First-principles data

r2SCAN+rVV10 predicts that hexafluorobutadiene adsorbed on bare amorphous InGaZnO4 (not dissociated, surface concentration 0.86E14 cm-2) (remark: one small patch, and a learned potential made the glass; a bond of the surface opens) has a deformation energy of the surface of 6.08 eV, a deformation energy of the adsorbate of 7.37 eV, an interaction energy of the deformed adsorbate and surface of -16.72 eV and a nonlocal dispersion term of the adsorption energy of -0.58 eV.